Simulation summary

Q: What does r²SCAN+D3(BJ) give for the neutral B interstitial in Ti3Cu (space group No. 223) (calculated in a cell of 32 atoms)?
A: The average DOS within approximately ±0.4 eV of the Fermi level is 1.010 states/eV per atom.

Q: What does r²SCAN+rVV10 give for Li replacing In in Nb3In (space group No. 223) (1 out of 8)?
A: The ΔE_sub is 2.06 eV.

Task: estimate the DFT-PBEsol result for IrRuCo2Ni4Al8 (space group No. 42) (remark: doubtful).
Answer: magnetic moment 0.04 μ_B/atom

Q: What does DFT-HSE06 give for Ti5MoCu2 (space group No. 139)?
A: The average DOS within approximately ±0.4 eV of the Fermi level is 0.965 states/eV per atom.

Task: estimate the DFT-PBEsol result for Y4Rh3Bi8 (space group No. 115).
Answer: average DOS within approximately ±0.4 eV of the Fermi level 0.617 states/eV per atom

Task: estimate the DFT-r2SCAN result for HfZr2Ru3 (space group No. 123).
Answer: unit-cell edge length a 3.247 Å and unit-cell edge length c 9.757 Å

Q: What does DFT-HSE06 give for neutral antisite Zn on the Ga sublattice in Zn3GaO4 (space group No. 121) (calculated in a cell of 32 atoms)?
A: The average DOS within approximately ±0.4 eV of the Fermi level is 0.077 states/eV per atom.

Q: What does DFT (LDA) give for Na2CdBr2Cl2 (space group No. 65)?
A: The ΔEf is -1.61 eV per atom.

Task: estimate the DFT-r2SCAN result for Sc5Hf3N8 (space group No. 166).
Answer: average DOS within approximately ±0.4 eV of the Fermi level 0.188 states/eV per atom

Task: estimate the DFT-PBEsol result for V2FeGa (space group No. 40).
Answer: bulk modulus K 212 GPa

Task: estimate the DFT (LDA) result for CsRbPdH2 (space group No. 63).
Answer: volume 22.6 Å3/atom

Task: estimate the TM result for W3Si5C8 (space group No. 6) (remark: doubtful: the cell's symmetry or starting geometry may have kept it from a lower structure).
Answer: average DOS within approximately ±0.4 eV of the Fermi level 0.362 states/eV per atom

Task: estimate the PET-MAD-S 1.6 (machine-learned potential) result for the (110) surface of CdSn4Se5 (space group I4/m) (13.2 Å film).
Answer: E_surf 0.20 J m-2

Q: What does DFT (LDA) give for a (1 0 1) slab of Li6S2Se (space group No. 139) (15.8-Å-thick slab)?
A: The conduction band minimum below the vacuum level is 2.06 eV.

Task: estimate the AM05 result for RbKCu2H4 (space group No. 216) (remark: doubtful: the cell's symmetry or starting geometry may have kept it from a lower structure).
Answer: bulk modulus K 38 GPa

Task: estimate the DFT-HSE06 result for Ba2SrCaSeS3 (space group No. 6).
Answer: average distance between Se and its 6 nearest neighbours 3.138 Å and average distance between S and its 6 nearest neighbours 3.091 Å

Task: estimate the DFT-r2SCAN result for the (111) surface of Mg2Si (space group Fm-3m) (3.7 Å film).
Answer: average nearest-neighbor distance 2.692 Å, separation of the film's two opposite outermost atomic planes 1.515 Å and shortest interatomic distance d_min 2.692 Å

Q: What does DFT-HSE06 give for Li replacing Zn in Sc2ZnAl3 (space group No. 25) (with 25% lithium)?
A: The average DOS within approximately ±0.4 eV of the Fermi level is 0.413 states/eV per atom.

Q: What does DFT (LDA) give for a neutral vacancy on the Al sublattice (next to 4 As) in Ga2Al2PAs3 (space group No. 38) (32-atom simulation cell, with respect to the elemental phases) (remark: doubtful: it includes the strain energy of another functional's geometry)?
A: The formation energy E_f is 3.90 eV.

Q: What does r²SCAN+SOC give for Ta5Nb4Pd (space group P4/mmm)?
A: The average DOS within approximately ±0.2 eV of the Fermi level is 1.060 states/eV per atom.

Q: What does rev-vdW-DF2 give for Zr2IClBr4 (space group No. 38)?
A: The average DOS within approximately ±0.4 eV of the Fermi level is 0.633 states/eV per atom and the ZrIBr2–ZrClBr2 mixing energy (Cmcm endmembers as reference) is 3.950 meV/atom.

Q: What does DFT-HSE06 give for Pd replacing Si in A15 trichromium silicide (1 out of 8)?
A: The average DOS within approximately ±0.4 eV of the Fermi level is 0.481 states/eV per atom.

Task: estimate the DFT-r2SCAN result for Y2RuIr3Si4 (space group No. 21).
Answer: unit-cell edge length a 5.878 Å, unit cell dimension b 5.880 Å and unit-cell edge length c 9.597 Å

Task: estimate the MACE-MPA-0 (machine-learned potential) result for Cd replacing In (next to 2 As and 2 P) in In3Ga2P4As (space group No. 119) (1 out of 9).
Answer: ΔE_sub 0.19 eV